rev-vdW-DF2 run on CaZr2O2N2 (space group Cmc21, #36) finished: V/N = 12.8 Å^3/atom